First-principles data

amorphous InGaZnO4 of low density (4.75 g/cm³), In atom (bonded to 5 O at 2.05 to 2.24 Å), defect-free, quenched sample 5
functional: DFT (r2SCAN)
remark: such values missed their lab check, which had only other elements; a learned potential made the glass; the sign means little, as η is near 1
¹¹⁵In NMR quadrupolar coupling parameter C_Q: 231 MHz
electric-field-gradient (EFG) asymmetry η: 0.94

amorphous In-Ga-Zn oxide (In:Ga:Zn = 3:1:1), In atom (bonded to 5 O; 3.84 Å from the defect) at an O vacancy (charge +2; the missing O was bonded to 2 In, 1 Ga and 1 Zn; nearest metals Zn at 2.1 Å, In at 2.5 Å, In at 2.5 Å, Ga at 2.7 Å and In at 3.5 Å)
functional: LAK on r2SCAN geometries
remark: such values missed their lab check, which had only other elements; a learned potential made the glass; includes a lasting rearrangement of the glass
¹¹⁵In NMR quadrupolar coupling parameter C_Q: 138 MHz

amorphous In-Ga-Zn oxide (In:Ga:Zn = 4:2:3), In atom (bonded to 5 O; 3.86 Å from the defect) at an O vacancy (charge +2; the missing O was bonded to 1 In, 1 Ga and 2 Zn; nearest metals Zn at 2.3 Å, Zn at 2.3 Å, Ga at 2.9 Å, Ga at 3.2 Å and In at 3.7 Å)
functional: HSE06 on r2SCAN geometries
remark: such values missed their lab check, which had only other elements; a learned potential made the glass; includes a lasting rearrangement of the glass
¹¹⁵In NMR quadrupolar coupling parameter C_Q: 261 MHz

In₂O₃ (amorphous), In atom (bonded to 6 O; 3.25 Å from the defect) at interstitial H (charge -1; as H on metal; nearest metals In at 1.9 Å, In at 2.0 Å, In at 2.9 Å, In at 3.0 Å and In at 3.2 Å)
functional: LAK on r2SCAN geometries
remark: such values missed their lab check, which had only other elements; a learned potential made the glass; usually not the lowest form at this charge
¹¹⁵In NMR quadrupolar coupling parameter C_Q: -296 MHz